Calculated properties

Al/Ru-terminated RuAl(110) with adsorbed C2H4 by RPBE//rev-vdW-DF2 (remark: the same calculation in rev-vdW-DF2 missed its lab check on binding energies) -> harmonic Gibbs free energy of adsorption at 10 Pa and 200 °C 0.56 eV, harmonic Gibbs free energy of adsorption at 10 Pa and 300 °C 0.81 eV, harmonic Gibbs free energy of adsorption at 10 Pa and 400 °C 1.05 eV
CH3CCH on Al-terminated Ni2Al3(10-11) by RPBE//rev-vdW-DF2 (remark: the same calculation in rev-vdW-DF2 missed its lab check on binding energies) -> harmonic Gibbs free energy of adsorption at 10 Pa and 200 °C -0.56 eV, harmonic Gibbs free energy of adsorption at 10 Pa and 300 °C -0.28 eV, harmonic Gibbs free energy of adsorption at 10 Pa and 400 °C -0.01 eV
AlH2I* on Al/Cu-terminated η2-CuAl(001), Miller indices in the b < c < a setting by rev-vdW-DF2 (remark: this method missed its lab check on binding energies) -> harmonic Gibbs free energy of adsorption at 10 Pa and 200 °C -0.86 eV, harmonic Gibbs free energy of adsorption at 10 Pa and 300 °C -0.59 eV, harmonic Gibbs free energy of adsorption at 10 Pa and 400 °C -0.33 eV